{"compound": "gaseous TaF5", "system": "name: tantalum pentafluoride", "method": "binary-encounter-Bethe (BEB) theory on G0W0 levels//ωB97X-D3(BJ)", "remark": "not checked against measurements", "500 eV total electron ionisation (EI) cross-section [Å²]": 5.83, "1000 eV total electron ionisation (EI) cross-section [Å²]": 3.74}